AM05 gives TiNb2Mn3 in P4/mmm (uniaxial [100] strain of -1%) a DOS within ~0.2 eV of EF of 0.704 states/eV per atom, a spin polarization around the Fermi energy of -17.59 % and a maximum local spin moment of 0.229 μ_B.